mBEEF predicts that delta-Ni3Ta has a density of states within about 0.2 eV of the Fermi energy of 0.597 states/eV per atom.
DFT-HSE06 predicts that SnCr2C [R3m, #160] has an incompressibility of 102 GPa.
DFT-HSE06 predicts that Zn4MgSTe4 [I-4m2, #119] (uniaxially strained by +3% along [110]) has an average transverse strain of -1.050 %.
PET-OMat-S (machine-learned potential) predicts that ReMnSr2O6 [Fm-3m, #225] has a volume per atom of 13.3 A^3/atom.
DD-r2SCANH predicts that Si4H8N2S2 [C2/c, #15] (biaxially strained by -3% in the (100) plane) has a theoretical energy band gap of 5.75 eV.
r2SCAN+D3(BJ) predicts that CF3I [Cmce] (at 0.5 GPa) (remark: without LO-TO splitting) has a highest Γ-point phonon frequency of 1173 1/cm.
CAM-B3LYP predicts that CrLiTl2H6 [P-3m1, #164] has a theoretical energy band gap of 3.98 eV.
SCAN predicts that Al2SSe2 [Immm, #71] has a hole effective mass (harmonic mean over directions) of 0.502 m0.
GW (G0W0 from r2SCAN) predicts that C18H12ClN3O3 [P-1] has a theoretical minimum direct band gap of 4.273 eV.
DFT-HSE06 predicts that Pb2MgCdSn2Se6 [C2] (-0.5% biaxial strain in the (010) plane) has a theoretical minimum direct band gap of 0.854 eV, a strain energy of 0.457 meV/atom and an average in-plane normal stress (+ tensile, − compressive) of -0.508 GPa.
DFT-PBEsol gives Al3Cu2Pt [P4/mmm, #123] a formation energy from the elements of -0.45 eV atom⁻¹.
DFT-r2SCAN gives Au2In2S3Te [C2] a frequency of the lowest Γ-point optical mode (negative values denote imaginary frequencies) of 42.76 1/cm.
DFT-r2SCAN gives cubic Hf3N4 [I-43d] (+1.5% biaxial strain in the (110) plane) a theoretical minimum direct band gap of 1.312 eV. Measurements on unstrained Hf3N4 (cubic Th3P4 type, I-43d) find a band gap of 1.8 eV (nearly direct; spectroscopy combined with theory, soft X-ray spectroscopy).
DFT-r2SCAN predicts that FeRhPt [I4mm] (+1.2% shear strain between [001] and [100]) (remark: not the ground state) has a magnetization M of 1.50 Bohr magnetons per atom.
DFT-PBEsol predicts that Fe2P-type Pd2Ge has a second-order elastic constant C33 of 179.1 GPa, a second-order elastic constant C44 of 87.70 GPa, a ν_VRH of 0.385, a polycrystalline longitudinal sound velocity of 4.737 km/s, a transverse wave speed c_T in a polycrystalline solid of 2.050 km/s and a Debye characteristic temperature from elastic data of 281.2 K.
r2SCAN+D3(BJ) predicts that C4H20B4Cl2N2O6 [P-1, #2] (external pressure of 1 GPa) has a volume per atom of 8.7 A^3/atom.